Simulation summary

Crystal, Space group, System, Theory, Remark, Surface energy σ [J/m^2]
Zr2Fe3Ni, P63/mmc, (10-12) surface, DFT-r2SCAN, -, 2.31
bismuth oxysulfide (Bi2O2S), "Pnnm, #58", (110) slab, r2SCAN+rVV10, -, 0.77
calcium gold antimonide CaAuSb, "P63mc, #186", (10-11) slab, DFT-r2SCAN, -, 0.64
magnesium vanadium oxide Mg7VO8, "Fm-3m, #225", (311) slab, DFT-r2SCAN, may be polar, 2.15
Br4Sb2Se (100), "P1, #1", -, r2SCAN+rVV10, -, 0.14
mercury niobium oxide Hg2Nb2O7, "Ima2, #46", (011) slab, DFT-r2SCAN, may be polar, 1.07
Al8CsLaMg8N16Sr2 (310), "I4/m, #87", alternative termination, DFT-r2SCAN, may be polar, 1.35
cesium graphite (CsC8), "P63/mmc, #194", (0001) slab, DFT-r2SCAN, perhaps lowered by a distortion, 0.19